Simulation summary

TiFe4Au (space group #216) was studied in DFT (PBEsol) (remark: doubtful), where its N(E) within ~0.2 eV of EF equals 1.069 states/eV per atom, its spin polarisation near the Fermi level equals -35.34 %, its Voigt–Reuss–Hill shear modulus equals 102.5 GPa, its Young's modulus (Voigt–Reuss–Hill average) equals 262.0 GPa, its second-order elastic constant C11 equals 298.5 GPa and its second-order elastic constant C12 equals 146.2 GPa.

SrCaPt2Ge6 (space group #38) (at the lattice parameters of BaSrPt2Ge6) was studied in PBEsol+U, where its N(E) within ~0.2 eV of EF equals 0.320 states/eV per atom.

Within r2SCAN meta-GGA, MgAgPdZn (space group #216) (at the lattice parameters of MgRhPdZn) is found to have a N(E) within ~0.2 eV of EF of 0.290 states/eV per atom, an average band velocity magnitude at EF of 11.87 10⁵ m/s, a direction-averaged ωp of 8.996 eV and a (ρλ)_avg over directions of 7.618 10⁻¹⁶ Ω m².

Within rMS-RPBEl, Ti4Ag (space group #139) is found to have a N(E) within ~0.2 eV of EF of 1.236 states/eV per atom.

Within OFR2, InAg2Sb (space group #47) (remark: doubtful: it relaxed to a cell whose proportions differ from the given one's by over 8%) is found to have a N(E) within ~0.2 eV of EF of 0.405 states/eV per atom and an average band velocity magnitude at EF of 8.704 10⁵ m/s.

TiRuPtAl (space group #99) was studied in r2SCAN meta-GGA, where its N(E) within ~0.2 eV of EF equals 0.421 states/eV per atom, its average band velocity magnitude at EF equals 3.481 10⁵ m/s, its Voigt–Reuss–Hill shear modulus equals 91.24 GPa, its Young's modulus (Voigt–Reuss–Hill average) equals 240.2 GPa, its second-order elastic constant C11 equals 300.9 GPa and its second-order elastic constant C12 equals 199.1 GPa.

Ag2Al5 (space group #12) was studied in DFT (PBEsol), where its N(E) within ~0.2 eV of EF equals 0.323 states/eV per atom, its Voigt–Reuss–Hill shear modulus equals 29.24 GPa, its Young's modulus (Voigt–Reuss–Hill average) equals 79.43 GPa, its ν_VRH equals 0.358, its isotropic aggregate VP equals 5.112 km/s and its aggregate shear-wave velocity VS equals 2.404 km/s.

Within DFT (PBEsol), ordered Nb2In0.5Ga0.5 (space group #12) is found to have a N(E) within ~0.2 eV of EF of 0.960 states/eV per atom, a Voigt–Reuss–Hill shear modulus of 59.93 GPa, a Young's modulus (Voigt–Reuss–Hill average) of 160.0 GPa, a ν_VRH of 0.335, an isotropic aggregate VP of 5.279 km/s and an aggregate shear-wave velocity VS of 2.629 km/s.